| crystal | space group | case | theory | remark | result |
|---|---|---|---|---|---|
| orthorhombic Pca2₁ HfO₂ | - | (001) film at +3% biaxial strain, uniform polarization reversal through the tetragonal structure | r²SCAN | not checked against measurements; the tetragonal structure is no minimum here, so the path may pass by others | spontaneous polarisation along c, taken as half the switched charge 38.0 μC/cm² |
| RhAl | Pm-3m | free-standing 0.57 nm diameter [111] nanowire, 10 atoms per repeat, as Al5Rh5 | PBEsol + non-self-consistent spin-orbit coupling on rescaled r2SCAN geometries | - | smeared DOS at E_F (Fermi level inside the gap) 0.457 states/(eV atom) |
| Ru(CH3C(O)CHC(CH2)O)(acac)(CO)2 adsorbed on Ru(0001) | - | acac: acetylacetonate | RPBE//rev-vdW-DF2 | the same calculation in rev-vdW-DF2 missed its lab check | formation energy relative to Ru(s), CH₄(g), H₂O(g) and H₂(g) 16.68 eV |
| aqueous Ge-Si scission with OH⁻ as the etching species (Ge(SiH₃)₂F-SiH₃ cluster for SiGe) | - | 3 further explicit waters, etchant at 1 mol/L, associative path | LC-ωPBE-D3(BJ)/SMD//B3LYP-D4 | this method missed its lab check; ωB97M-V's barriers for Ge and SiGe are far above those from measured etch rates | Gibbs free energy barrier at 25 °C (largest rise from the reactants or any preceding minimum) 141.4 kJ/mol; log10(k_Eyring/s⁻¹) per bond at 25 °C with 1 mol/L etchant -12.0 |